{"compound": "clean NiSi(010) (Pnma setting, b the shortest axis)", "system": "surface Si atom (bonded to 4 Ni and Si, and to N of the adsorbate; level with the adsorbate-free surface's top heavy atom) beside intact adsorbed NH3, coverage = 0.89/nm2", "method": "r2SCAN+rVV10", "remark": "the thin slab distorts; the surface is metastable, as it has a lower form", "d_min(Si–Ni) [Å]": 2.23, "longest Si–Ni bond length [Å]": 2.40, "Si–Si bond length [Å]": 2.45, "Si–N bond length to the adsorbate [Å]": 1.95}